DFT results

rev-vdW-DF2 gives Al<sub>3</sub>AsSeS<sub>2</sub> [Cm] a ΔE<sub>f</sub> of -0.42 eV/atom. SOGGA gives LaRu<sub>12</sub> [I4/mmm] (remark: doubtful: it includes the strain energy of another functional's geometry) a ΔE<sub>f</sub> of 0.25 eV/atom. HSE predicts that Au6CdPb [Pmm2] has a ΔE<sub>f</sub> of -0.05 eV/atom. GGA-PBEsol gives BaCaSbH [P6<sub>3</sub>mc] a ΔE<sub>f</sub> of -0.81 eV/atom. HSE gives TaPt<sub>2</sub>Se<sub>4</sub>STe [Cm] (remark: doubtful: it includes the strain energy of another functional's geometry) a ΔE<sub>f</sub> of -0.52 eV/atom. MACE-MPA-0 (machine-learned potential) gives CdGa<sub>2</sub>O<sub>4</sub> [P-42m] a ΔE<sub>f</sub> of -1.72 eV/atom. When CdGa2O4 (Fd-3m) is measured, the formation enthalpy is -324.1 kcal/mol, or -2.008 eV/atom (298 K). PET-OMat-S (machine-learned potential) gives Ir<sub>2</sub>Ni<sub>3</sub> [I4/mmm] a ΔE<sub>f</sub> of 0.05 eV/atom. LAK predicts that TiTa<sub>3</sub>Si<sub>2</sub>C<sub>6</sub> [P3m1] (remark: doubtful: it includes the strain energy of another functional's geometry) has a ΔE<sub>f</sub> of -0.11 eV/atom. GAM predicts that Ag4TeSeS6 [P1, no. 1] has a ΔE<sub>f</sub> of -0.01 eV/atom. DFT-LDA gives In<sub>3</sub>B<sub>2</sub>NAs<sub>4</sub> [Imm2] (remark: doubtful: it includes the strain energy of another functional's geometry) a ΔE<sub>f</sub> of 0.23 eV/atom. optB86b-vdW gives Ba<sub>2</sub>NiCu<sub>3</sub>Si<sub>2</sub> [P3m1] (remark: doubtful: it includes the strain energy of another functional's geometry) a ΔE<sub>f</sub> of -0.32 eV/atom. r²SCAN gives ZnCoCr<sub>3</sub>AlSe<sub>8</sub> [R3m] (remark: not the ground state) a ΔE<sub>f</sub> of -0.80 eV/atom. DFT-LDA predicts that AgNi<sub>2</sub>VS<sub>4</sub> [P-42m] (remark: doubtful: it includes the strain energy of another functional's geometry) has a ΔE<sub>f</sub> of -0.63 eV/atom. vdW-DF2 gives TiBiO<sub>3</sub> [R-3c] a ΔE<sub>f</sub> of -2.30 eV/atom. r2SCAN+D3(BJ) gives C<sub>17</sub>Fe<sub>5</sub>PtO<sub>16</sub> [P-1] a ΔE<sub>f</sub> of -0.65 eV/atom. MACE-MPA-0 (machine-learned potential) predicts that Pb<sub>2</sub>TiRuO<sub>6</sub> [P4/mmm] has a ΔE<sub>f</sub> of -1.76 eV/atom. DFT-LDA gives Cu4NiSn [C2] (remark: doubtful: it includes the strain energy of another functional's geometry) a ΔE<sub>f</sub> of 0.00 eV/atom. r²SCAN gives La<sub>2</sub>Ir<sub>3</sub>CuZn<sub>4</sub> [P-4m2] a ΔE<sub>f</sub> of -0.46 eV/atom. vdW-DF-cx predicts that Ni3Ag2CuSn2 [Pm] (remark: doubtful: it includes the strain energy of another functional's geometry) has a ΔE<sub>f</sub> of -0.03 eV/atom. r²SCAN predicts that Ag<sub>5</sub>Ni<sub>3</sub> [Amm2] has a ΔE<sub>f</sub> of 0.18 eV/atom. TM predicts that Zr4TiRuN6 [Amm2] (remark: doubtful: it includes the strain energy of another functional's geometry) has a ΔE<sub>f</sub> of -1.33 eV/atom. GGA-PBEsol predicts that Ba<sub>2</sub>RuFeSe<sub>6</sub> [Fm-3m] has a ΔE<sub>f</sub> of -0.75 eV/atom. RPA@r2SCAN gives AgAsSeS [R3m] a ΔE<sub>f</sub> of -0.09 eV/atom. PET-OMat-S (machine-learned potential) gives Al<sub>6</sub>VCrMn<sub>8</sub> [I4/mmm] a ΔE<sub>f</sub> of -0.26 eV/atom. SevenNet-0 (machine-learned potential) gives Mg<sub>3</sub>Pb<sub>4</sub>S<sub>3</sub>Se<sub>4</sub> [R3m] a ΔE<sub>f</sub> of -0.84 eV/atom. r²SCAN predicts that CaMnCl5 [C2/c] has a ΔE<sub>f</sub> of -1.86 eV/atom. GGA-PBEsol predicts that TaMoO5 [Pmma] has a ΔE<sub>f</sub> of -2.34 eV/atom. MACE-MPA-0 (machine-learned potential) gives SnSb<sub>2</sub>O<sub>6</sub> [C2/c] a ΔE<sub>f</sub> of -1.51 eV/atom. r²SCAN gives LaAg<sub>5</sub> [F-43m] a ΔE<sub>f</sub> of -0.19 eV/atom. r²SCAN gives LaAuS2 [Pnnm] a ΔE<sub>f</sub> of -1.62 eV/atom. HSE gives CdCr<sub>2</sub>TiO<sub>6</sub> [R3] a ΔE<sub>f</sub> of -2.32 eV/atom. r²SCAN predicts that HgMoO<sub>4</sub> [P2/c] has a ΔE<sub>f</sub> of -1.57 eV/atom.